Calculated properties

Within DFT-PBEsol, the coincidence interface of Cu(111) with bcc Ta(110) (matched at 14:10 surface cells, rotated by 10.2°, Ta strained by 3.1% and -2.7%) (remark: not checked against measurements; an idealized interface) is found to have a work of separation on the Cu side of the interface, with the Cu interfacial layer left behind of 3.21 J m-2.
Within DFT (r2SCAN), a near-interface Si DB (three Si back bonds) with extra H in HfO2/Si(001) (0.6 Å into the Si from interface 1, the upper (001) face of Si against HfO2) (remark: one site in one model; a lower structure may be missing; the same calculation in HSE06 missed its lab check) is found to have a ΔE_rxn for passivation (ref. molecular H2, E_F at Si midgap, neg. = exothermic) of -0.96 eV.
Within CCSD(T)//ωB97X-D3(BJ), the gas-phase dissociative electron attachment e⁻ + SiMe(OMe)2 → SiMe(OMe)⁻ + OCH3 (remark: not checked against measurements) is found to have a minimum energy thermochemically required for the reaction at 0 K of 3.24 eV.
The etch step (*O)2(*S)SiF + H(g) → (*O)(*S)SiF• + *OH (H• breaking the Si-O back bond, from the O side; S in place of one of the site's O neighbours) on α-cristobalite SiO2(101) with 4.9 Q3 silanols per nm² (1.63 nm² cell) was studied in ωB97M-V//r²SCAN+rVV10 with a CCSD(T) cluster correction (remark: not checked against measurements), where its adsorption energy of the reactant in the initial state, negative when bound equals -0.01 eV and its energy of reaction, separated reactants to product equals 0.96 eV.
Within r²SCAN+rVV10, a substrate-free ZrO2 film 8 cation layers thick, cut parallel to the (101) plane of the tetragonal P42/nmc crystal (indexed on a 3.6 × 3.6 × 5.2 Å cell, in-plane lattice relaxed, with areas as cut, bare) (remark: the same calculation in HSE06 missed its lab check; the k-mesh can miss a band edge) is found to have an IE from the bulk valence band edge (two-face mean) of 7.64 eV.
Within RPBE + dilute-defect thermodynamics, TiSi2 (Cmcm) (0.2 at.% excess Si) (remark: the same calculation in r2SCAN missed its lab check on diffusion in compounds) is found to have a Q_eff (Si vacancy, ∥ c, 300 °C), formation plus migration of 1.47 eV and an effective diffusion activation energy, interstitial Si, c direction, 300 °C, including formation and migration contributions of 4.58 eV.
Within RPBE, the Σ3 (111)[1-10] symmetric tilt grain boundary in rock-salt TaC (remark: not checked against measurements) is found to have a W_sep of 7.36 J m-2.
Within RPBE//rev-vdW-DF2, the reaction SiOC(CH3)(CHC(CH3)(O))* → acac* + Si* on Ni/Si-terminated NiSi(010) (axes b < a < c) (acac: acetylacetonate) is found to have a forward activation barrier from the adsorbed reactant of 1.08 eV.
Within r²SCAN-D4//PBE0-D3(BJ), the gas-phase reaction MgCp(NCO) → MgCp + NCO (remark: not checked against measurements) is found to have a bond dissociation energy at 298 K (as an enthalpy) of 456.0 kJ/mol.
the reaction Mo((CH3)3CN)2(N(CH3)2)2(g) + 6 N2H4(g) → Mo(s) + 12 HCN(g) + 21 H2(g) + 2 N2(g) was studied in RPBE//rev-vdW-DF2 (remark: this method missed its lab check, putting depositions too far uphill), where its reaction energy without zero-point or thermal corrections equals 16.56 eV, its free energy of reaction, ΔG_r, at 200 °C and a partial pressure of 1 bar for each gas equals -7.02 eV, its free energy of reaction, ΔG_r, at 300 °C and a partial pressure of 1 bar for each gas equals -10.80 eV and its free energy of reaction, ΔG_r, at 400 °C and a partial pressure of 1 bar for each gas equals -14.64 eV.
Within r²SCAN+rVV10, wurtzite GaN with 8.33% Gd on the cation sublattice ((0001) film at +1% biaxial strain, one quasi-random Ga44Gd4N48 cell, lowest unconstrained path found for polarization reversal in 48 formula units) (remark: not checked against measurements) is found to have a ferroelectric switching barrier of 95.2 meV per formula unit.
Silicon replacing gallium complexed with oxygen replacing phosphorus (Si_{Ga}–O_{P}) in zinc-blende gallium phosphide (F-43m, cubic) (in its lowest form at each charge) was studied in DFT (r2SCAN) (remark: the pair may not be bound; not checked against measurements), where its relaxation volume of the defect with charge +2, electron chemical potential at the VBM equals -2.6 Å^3, its relaxation volume ΔV_rel of the +2 charge state, Fermi energy at the conduction band edge equals -8.7 Å^3, its (dE_f/dε_∥)_min over orientations, (001) biaxial strain, tension positive, q = +2, E_F = E_VBM equals -12 meV/%, its biaxial strain coefficient of the defect formation energy ((001) plane, tensile positive), highest value over all orientations, charge state +2, Fermi energy at the valence-band edge equals 73 meV/%, its rate of change of the formation energy with uniaxial-stress tensile strain along [110], q = +2, Fermi energy at the valence band edge, lowest value over orientations equals -17 meV/% and its max. dE_f/dε over orientations (uniaxial stress ∥ [110], tensile ε > 0, q = +2, E_F = E_VBM) equals 81 meV/%.
Within r²SCAN+rVV10, the reaction O-InCl2* + H2O → O-InCl(OH)* + HCl (co-reactant's ligand exchange; following O-H* + InCl3 → O-InCl2* + HCl; the grafted In is bonded to three O of the surface) on amorphous InGaZnO4 surface with an OH density of 6.9 nm⁻² (1.16 nm² cell) (remark: this method missed its lab check on barriers; a higher saddle may lie on the way; a lower path may exist; no saddle was found; one patch of a glass that a learned potential made) is found to have an activation barrier relative to the adsorbed state of 1.72 eV.
the reaction SiICH3* → CH3* + SiI* on Si-terminated TiSi(210) (axes b < c < a) was studied in rev-vdW-DF2 (remark: not checked against measurements), where its reaction energy at infinite separation of the adsorbed species equals 0.60 eV.
Within DFT (r2SCAN), the (21-31) twin boundary in hcp Ru (remark: not checked against measurements) is found to have a W_sep of 5.08 J m-2.
Within r²SCAN ΔSCF on r²SCAN+rVV10 geometries, an N atom (bonded to 2 H and N) of intact adsorbed N2H4 on pristine p(2×2)-reconstructed Si(100) with buckled dimers (coverage 0.85 per nm²) (remark: not checked against measurements; at best metastable, as a reacted form is lower; less sure, as electrons probably drifted into a level that the hole pulls down) is found to have a N 1s core-electron binding energy shift (ΔCEBE) relative to N bound to 2 H and N in an isolated N2H4 molecule of -0.54 eV and a final-state contribution to the N 1s core-level shift relative to N bonded to 2 H and N in gas-phase N2H4 of -2.67 eV.
The reaction Hf(OiPr)4 → Hf(OiPr)3* + OiPr* (Hf(OiPr)4 = tetraisopropoxohafnium) at a full inhibitor layer of aniline (bound by aniline → C6H6N* + ½ H2; 5.4 per nm²), less one molecule per cell, on bare Cu(111) surface (1.48 nm² cell) was studied in r²SCAN+rVV10 (remark: not checked against measurements; from a constrained structure, not a true saddle), where its apparent activation energy relative to the separated reactants equals 2.69 eV, its activation energy from the adsorbed state equals 3.56 eV and its E_TS(inhibited) − E_TS(uninhibited), each at its best site equals 4.13 eV.
Within hybrid DFT (HSE06), Pt_{i} diffusion in w-aluminum nitride (path: the lowest for long-range travel within one plane, charge 0) (remark: not checked against measurements) is found to have a lowest principal component of the activation elastic dipole tensor, transition state minus the orientation average of the ground state (positive if the crystal expands) of -1.2 eV, a middle principal value of the elastic dipole difference between the transition state and the orientational average of the ground state, positive for expansion of 2.2 eV and a maximum eigenvalue of the elastic dipole difference P_saddle − ⟨P_gs⟩, with ⟨ ⟩ the average over orientations (positive = expansive) of 9.5 eV.
Within transition-state theory on rev-vdW-DF2//r²SCAN+rVV10, the etch step CH3Cl(g) → CH3 (on 1 Pd) + Cl (on 3 Pd) (CH3Cl breaking its C-Cl bond) on bare Pd(111) surface (1.05 nm² cell) (remark: not checked against measurements; its electronic state is in doubt) is found to have a log10 of the reaction rate per free site (s⁻¹) from the gas at 1 Torr and 25 °C of -2.4, a log10 of the reaction rate per free site (s⁻¹) from the gas at 1 Torr and 250 °C of 0.2, a log10 of the reaction rate per free site (s⁻¹) from the gas at 1 Torr and 600 °C of 1.9, a log10 of the surface reaction rate constant in s⁻¹ at 25 °C, from the adsorbed state of -0.4, a log10 of the surface reaction rate constant in s⁻¹ at 250 °C, from the adsorbed state of 5.5 and a log10 of the surface reaction rate constant in s⁻¹ at 600 °C, from the adsorbed state of 8.8.
the gas-phase ion-pair formation e⁻ + PCl3 → PCl2⁺ + Cl⁻ + e⁻ was studied in PBE0-D3(BJ)//ωB97X-D3(BJ) (remark: not checked against measurements), where its minimum energy thermochemically required for the reaction at 0 K equals 8.42 eV.
the F_Ti defect 1.3 Å beneath the Al-terminated (110) surface of Al3Ti (F relaxes off the site) was studied in r²SCAN+rVV10 on rescaled rev-vdW-DF2 geometries (remark: the same calculation in rev-vdW-DF2 missed its lab check on pure metals; metastable, as the impurity lies lower away from the site), where its energy to replace one titanium atom with fluorine, referred to gaseous HF less half a molecule of H2 and to solid titanium equals 1.18 eV and its segregation energy E_seg with respect to the same type of site at a depth of 4.0 Å (negative if this site is favoured) equals -0.68 eV.
An O atom (neighbours Zn at 2.05 Å (which has 4 O), In at 2.13 Å (5 O), In at 2.13 Å (5 O), In at 2.14 Å (6 O); 2.67 Å from the defect) at an O vacancy (charge 0; the missing O was bonded to 3 In and 1 Zn; nearest metals Zn at 1.9 Å, In at 2.1 Å, In at 2.2 Å, In at 2.7 Å and Zn at 3.3 Å) in amorphous In-Zn-O with In:Zn = 1:1 (1 eV broadening, energy scale calibrated to ZnO's measured peak) was studied in r²SCAN with a full core hole (remark: not checked against measurements; a learned potential made the glass; the structure isn't a minimum in HSE06; it may ionize in a larger cell), where its O K-edge absorption cross section at the 1st of 2 peaks equals 1.02 Mb and its absolute height of the 2nd of 2 peaks in the oxygen K-edge absorption spectrum equals 0.33 Mb.
Within RPBE//rev-vdW-DF2, the bond scission step CF3C(O)CHC(CF3)O* → CF3C(O)CC(CF3)O* + H* on Ir(211) (hfac: hexafluoroacetylacetonate) (remark: not checked against measurements) is found to have a reaction energy at infinite separation of the adsorbed species of -0.39 eV.
the vapor-phase conversion of TiF4 and Zn(C2H5)2 into Ti(C2H5)F3 and Zn(C2H5)F by exchange of ligands was studied in PW6B95-D3(BJ)//ωB97X-D3(BJ) (remark: not checked against measurements; the saddle lies below the separated products), where its activation enthalpy ΔH‡ at 298 K for the singlet pathway from isolated reactants equals 10.4 kJ/mol.